DFT results

According to LDA, the (110) surface of Ir8Co (I4/mmm) (11.4 Å film) (remark: doubtful: it includes the strain energy of another functional's geometry) has a surface energy of 3.37 J/m².
At the GGA-PBEsol level, Cl$_{\mathrm{S}}$ (site 2 of 2) in Sc$_6$Ge$_2$PS$_3$ (P$\bar{1}$) (1 of 9 replaced) shows a density of states within about 0.4 eV of the Fermi level of 0.297 states/eV per atom.
At the optB88-vdW level, Au$_{\mathrm{Pt}}$ in skutterudite Pt$_4$SrGe$_{12}$ (x_Au = 25%) (remark: doubtful: the average over energy may be far from the value at the Fermi level itself, and can even change the other way) shows a density of states within about 0.4 eV of the Fermi level of 0.478 states/eV per atom.
At the LDA level, the (100) facet of NiBaGe (Pnma) (8.8 Å thick layer) shows a density of states within about 0.2 eV of the Fermi level of 0.797 states/eV per atom.